DFT results

According to r2SCAN meta-GGA, Ag2OsSc8 (space group C2/m) has a magnetic moment per atom of 0.00 Bohr magnetons per atom.

According to r2SCAN meta-GGA, Mn3Si (space group Fm-3m) has a magnetic moment per atom of 0.25 Bohr magnetons per atom.

At the r2SCAN+rVV10 level, Y2SbSe (space group Pmmn) shows a magnetic moment per atom of 0.00 Bohr magnetons per atom.

At the r2SCAN meta-GGA level, Ti (space group Fm-3m) (remark: the magnetic order is undecided) shows a magnetic moment per atom of 0.00 Bohr magnetons per atom.